low-density amorphous InGaZnO4 (5.24 g/cm³), Ga atom (bonded to 4 O at 1.80 to 1.90 Å), pristine structure from quench run 3 by r²SCAN (remark: such values missed their lab check; a learned potential made the glass) => ⁷¹Ga quadrupolar coupling constant C_Q 19.3 MHz, asymmetry parameter of the nuclear quadrupole interaction 0.65